Simulation summary

| Crystal | Symmetry | System | Method | Result |
|---|---|---|---|---|
| B3NPAs | Cm | at 5 GPa | PBEsol | unit-cell edge length a 15.79 angstrom; b 3.050 angstrom; unit-cell edge length c 5.302 angstrom; mass per unit volume 4.199 g/cm³; average nearest-neighbor distance 1.739 angstrom; minimum distance from As to its nearest neighbors 1.906 angstrom |
| rhombohedral LaPdCu4 | R3m, rhombohedral | under 12 GPa pressure | PBE | average DOS within approximately ±0.2 eV of the Fermi level 0.469 states/eV per atom |